Computed values

With LAK on r²SCAN geometries, we obtain for a Ga atom (bonded to 4 O; 3.38 Å from the defect) at an O vacancy holding one H (charge +1; as H on metal; the missing O was bonded to 1 In and 2 Ga; nearest metals Ga at 2.1 Å, In at 2.5 Å, Ga at 2.6 Å, Ga at 3.2 Å and Ga at 3.4 Å) in amorphous In-Ga-Zn oxide (In:Ga:Zn = 1:4:1) (remark: such values missed their lab check; a learned potential made the glass) a ⁷¹Ga C_Q of 13.8 MHz.
Calculations on a Ga atom (bonded to 4 O at 1.83 to 1.88 Å) (the higher in coupling of 2 such) in non-crystalline Ga-Zn oxide of metal composition Ga:Zn = 1:1 (defect-free, quenched sample 3) with HSE06 on r²SCAN geometries (remark: such values missed their lab check; a learned potential made the glass) yield a ⁷¹Ga C_Q of 12.6 MHz.
With LAK on r²SCAN geometries, we obtain for a Ga atom (bonded to 5 O; to 4 O without the defect; 3.74 Å from the defect) at an O vacancy holding one H (charge -1; as H on metal; the missing O was bonded to 1 In and 2 Ga; nearest metals Ga at 1.7 Å, In at 1.8 Å, Ga at 2.2 Å, Ga at 3.2 Å and Ga at 3.3 Å) in amorphous In-Ga oxide (In:Ga = 1:5) (remark: such values missed their lab check; a learned potential made the glass; metals trap two of the electrons, and in HSE06 such forms are almost never as stable as charge +1) a ⁷¹Ga C_Q of -12.3 MHz.
With HSE06 on r²SCAN geometries, we obtain for a Ga atom (bonded to 4 O; 3.23 Å from the defect) at interstitial H (charge -1; as H on metal; nearest metals Ga at 1.6 Å, Ga at 2.2 Å, Ga at 2.6 Å, In at 2.8 Å and Ga at 3.1 Å) in amorphous In-Ga oxide (In:Ga = 1:2) (remark: such values missed their lab check; a learned potential made the glass; usually not the lowest form at this charge) a ⁷¹Ga C_Q of 25.4 MHz.
With HSE06 on r²SCAN geometries, we obtain for a Ga atom (bonded to 4 O; 3.43 Å from the defect) at an O vacancy holding one H (charge +1; as H on metal; the missing O was bonded to 2 In and 2 Ga; nearest metals Ga at 1.9 Å, Ga at 2.4 Å, In at 2.4 Å, In at 2.8 Å and In at 3.4 Å) in amorphous oxide with a metal composition of In:Ga:Zn = 2:3:1 (remark: such values missed their lab check; a learned potential made the glass) a ⁷¹Ga C_Q of 12.0 MHz.
Calculations on a Ga atom (bonded to 4 O at 1.84 to 1.87 Å) in non-crystalline Ga-Zn oxide of metal composition Ga:Zn = 2:1 (defect-free, quenched sample 5) with HSE06 on r²SCAN geometries (remark: such values missed their lab check; a learned potential made the glass) yield a ⁷¹Ga C_Q of 11.1 MHz.
With HSE06 on r²SCAN geometries, we obtain for a Ga atom (bonded to 4 O at 1.83 to 1.87 Å) (the 2nd highest in coupling of 3 such) in non-crystalline Ga-Zn oxide of metal composition Ga:Zn = 5:1 (defect-free, quenched sample 7) (remark: such values missed their lab check; a learned potential made the glass) a ⁷¹Ga C_Q of -9.1 MHz.
Calculations on a Ga atom (bonded to 5 O; 3.27 Å from the defect) at an O vacancy (charge +2; the missing O was bonded to 3 Ga; nearest metals Ga at 1.7 Å, Ga at 2.0 Å, Ga at 2.8 Å, Ga at 3.3 Å and Ga at 3.3 Å) in non-crystalline Ga2O3 with HSE06 on r²SCAN geometries (remark: such values missed their lab check; a learned potential made the glass; includes a lasting rearrangement of the glass) yield a ⁷¹Ga C_Q of 23.2 MHz.